O2 interstitial in melt-quenched amorphous InGaZnO4 (quench rate: 270 K/ps), mean over near-void sites / HISS + transition-state theory with r²SCAN prefactors (remark: a learned potential made the glass; not checked against measurements; it may sooner change its charge at most sites; a lower hop is often missed; one hop doesn't show how mobile it is) / decimal logarithm of the lowest-barrier O2 hopping rate per second at 100 °C, charge 0 -10.4 / decimal logarithm of the lowest-barrier O2 hopping rate per second at 250 °C, charge 0 -4.0 / decimal logarithm of the lowest-barrier O2 hopping rate per second at 400 °C, charge 0 -0.5